DFT results

At the r2SCAN+rVV10 level, a two-dimensional (2D) nanosheet of OsReO6 (+3.2% biaxial strain in its plane) shows a DOS near EF (about ±0.2 eV) of 0.304 states/eV per atom, an electron spin polarization in an energy window around EF of 33.21 % and a largest local spin magnetic moment μ_spin of 0.692 μB.
At the HISS level, cubic UCo4Sn (F-43m) shows an atomic volume of 13 Å3/atom.
According to HSE06+D3, triclinic C8H26Al2N4 (P-1) (at 1.5 GPa) has a longest H–neighbour distance in the first coordination sphere of 1.584 angstrom and a relative volume change of -9.681 %.
According to rev-vdW-DF2, monoclinic Ti3NbAl8 (Cm) has a DOS near EF (about ±0.4 eV) of 0.451 states/eV per atom.
At the r²SCAN level, tetragonal Cu4Si (I4/m) (-1% uniaxial strain along [110]) shows a DOS near EF (about ±0.2 eV) of 0.249 states/eV per atom.
At the r²SCAN level, Hf4RuAlC2 (P-6m2) shows a calculated E_gap of 0.0 eV.
At the PBEsol level, ZrRhPdPt (Pmmm) shows a ΔEf of -0.9 eV atom⁻¹.
At the SevenNet-l3i5 (machine-learned potential) level, monoclinic Cu2HgSiSeS2Te (Cm) (+1% uniaxial strain along [001]) shows an E_strain of 0.316 meV/atom and a uniaxial normal stress (compression negative) of 0.451 GPa.
At the HSE12s level, hexagonal La3FeGaS7 (P6_3) (no spin) shows a calculated min. direct gap of 3.655 eV.
At the PBEsol level, rhombohedral ZnInPSe (R3m) shows an atomic volume of 24 Å3/atom.
At the rev-vdW-DF2 level, monoclinic WNb3S7Te (Pm) shows an atomic volume of 20 Å3/atom.
At the r²SCAN level, tetragonal Sr4As2O (I4mm) shows an atomic volume of 28 Å3/atom.
At the HSE06+BSE level, Na5H4F (R-3m) (+1% biaxial strain in the (0001) plane) shows a binding energy Eb of the lowest-energy direct exciton of 0.977 eV, an EX (lowest bright state) of 4.681 eV and a n_BSE(589 nm) of 1.915.
According to MACE-MPA-0 (machine-learned potential), tetragonal CuZn2GaTe4 (I-42m) has an atomic volume of 29 Å3/atom.
At the r²SCAN level, orthorhombic Zr3Se (Cmcm) shows a DOS near EF (about ±0.2 eV) of 0.561 states/eV per atom, a G_VRH of 55.05 GPa, an E_VRH of 142.8 GPa, an isotropic Poisson ratio (VRH) of 0.297, a polycrystalline longitudinal sound velocity of 5.208 km/s and a speed of sound (shear waves, polycrystal) of 2.798 km/s.
At the PBEsol+DMFT level, BaCuMnTe3 (P21/m) (on the lattice of BaCuMnSe3) shows a maximum long-time d-shell magnetic moment in the paramagnetic phase of 2.554 μB and a max. d-shell μ_inst of 2.886 μB.
According to PBEsol, Li3SbSSe3 (R3m) has a static dielectric constant of 5.
At the PBEsol level, hexagonal Ca3As2 (P6_3/mmc) shows a direction-averaged hole mass mh (harmonic mean) of 1.387 m₀, a G_VRH of 15.47 GPa, an E_VRH of 40.83 GPa, an elastic stiffness constant C11 of 61.13 GPa and an elastic stiffness constant C12 of 37.38 GPa.
At the PBEsol level, trigonal ordered In0.5Al0.5BN2 (P3m1) shows a lowest zone-centre optic mode frequency (negative when imaginary) of 80.37 cm-1, an energy at which optical absorption first reaches 10 per micrometre of 3.192 eV, a reflectance (589 nm) of 19.93 %, an index of refraction at 589 nm of 2.607, an optical extinction coefficient at a wavelength of 589 nm of 0.117 and an index of refraction at 193 nm of 2.635.
At the PBEsol level, Gd2C (R-3m) (-3% uniaxial strain along [0001], other dimensions held) shows a calculated E_gap of 0.0 eV.
At the HSE06 level, monoclinic Cs2Cu2HfSe4 (P2) (C222 order with 50% unlike pairs) shows a calculated E_gap of 2.4 eV.
According to SevenNet-l3i5 (machine-learned potential), orthorhombic Mo2RhPt (Cmmm) has an atomic volume of 15 Å3/atom.
At the PBEsol level, monoclinic Pd4AuNiSn4 (Pm) shows a bulk modulus B of 130 GPa.
According to PBEsol, trigonal BaCa2CuSi2O8 (P-3m1) has a DOS near EF (about ±0.4 eV) of 0.179 states/eV per atom, an electron spin polarization in an energy window around EF of -96.11 % and a largest local spin magnetic moment μ_spin of 0.689 μB.
At the LDA level, cubic MoCoSi (F-43m) shows an atomic volume of 13 Å3/atom.
At the PBEsol level, orthorhombic ordered Ba3Hf0.5Zr1.5O7 (Amm2) (remark: doubtful) shows a direction-averaged hole mass mh (harmonic mean) of 1.429 m₀.
According to HSEsol, rhombohedral Sb2S3 (R-3c) has a calculated E_gap of 1.8 eV. Measurements on Sb2S3 (Pnma) find a band gap of 1.62 eV.
At the r²SCAN level, cubic Y2Si2O7 (Fd-3m) (+1% uniaxial strain along [110], other dimensions held) shows an average nearest-neighbour interatomic distance of 1.900 angstrom, a minimum first-shell distance around Y of 2.088 angstrom and a longest Y–neighbour distance in the first coordination sphere of 2.090 angstrom.
According to PBEsol+U, cubic ordered Ba0.5Sr0.5Zr0.5Ti0.5O3 (F-43m) has a calculated E_gap of 2.7 eV.
According to HSE06, rhombohedral Zn7S5SeTe (R3m) (+0.5% uniaxial strain along [0001]) has a unit cell dimension a of 3.931 angstrom, a lattice parameter c of 68.05 angstrom, a ρ_calc of 4.511 g/cm3, an average nearest-neighbour interatomic distance of 2.381 angstrom, a minimum first-shell distance around S of 2.339 angstrom and a longest S–neighbour distance in the first coordination sphere of 2.389 angstrom.
At the HISS level, trigonal Pt2Co3Si4 (P3m1) shows a DOS near EF (about ±0.2 eV) of 0.360 states/eV per atom.
According to HSE06+D3(BJ), monoclinic AuNbS3 (P2_1/m) has a calculated E_gap of 0.6 eV.